First-principles data

Within r²SCAN, orthorhombic HfGa (#62) is found to have a density of 11.17 g/cm³, a cohesive energy of 5.20 eV/atom and a states at Fermi level of 0.441 per eV per atom.